DFT results

r²SCAN run on tetragonal LiNbFeCoP2 (No. 115) finished: largest atomic magnetic moment = 1.49 μB, magnetic polarization J = 0.00 T, modulus of the electron spin polarization P(EF) = 0.00 %
r²SCAN run on orthorhombic HfFeSi3 (No. 38) finished: largest atomic magnetic moment = 1.56 μB, magnetic polarization J = 0.11 T, modulus of the electron spin polarization P(EF) = 1 %, energy of the lowest non-ferromagnetic order relative to the ferromagnetic state = -8.1 meV per magnetic atom
r²SCAN run on CoS (Pa-3) finished: largest atomic magnetic moment = 2.21 μB, magnetic polarization J = 0.00 T, energy of the lowest non-ferromagnetic order relative to the ferromagnetic state = -158.8 meV per magnetic atom
r²SCAN run on monoclinic SrNiC (No. 8) (remark: the magnetic order is undecided) finished: largest atomic magnetic moment = 0.78 μB, magnetic polarization J = 0.00 T, modulus of the electron spin polarization P(EF) = 0.00 %, energy of the lowest non-ferromagnetic order relative to the ferromagnetic state = -2 meV per magnetic atom
r2SCAN+U run on rock-salt manganese(II) oxide finished: largest atomic magnetic moment = 4.25 μB, magnetic polarization J = 0.00 T, energy of the lowest non-ferromagnetic order relative to the ferromagnetic state = -71 meV per magnetic atom [measured: ordered moment 4.79 μB (for Mn)]
r²SCAN run on tetragonal Ni4Pd3Cu (No. 99) finished: largest atomic magnetic moment = 0.92 μB, magnetic polarization J = 0.44 T, modulus of the electron spin polarization P(EF) = 63 %, energy of the lowest non-ferromagnetic order relative to the ferromagnetic state = 8 meV per magnetic atom
r2SCAN+U run on V3BO6 (Pnma) finished: largest atomic magnetic moment = 1.51 μB, magnetic polarization J = 0.72 T, energy of the lowest non-ferromagnetic order relative to the ferromagnetic state = 3 meV per magnetic atom
r2SCAN+U+rVV10 run on triclinic LaVF7 (No. 2) (remark: the magnetic order is undecided) finished: largest atomic magnetic moment = 0.77 μB, magnetic polarization J = 0.09 T, energy of the lowest non-ferromagnetic order relative to the ferromagnetic state = 0.0 meV per magnetic atom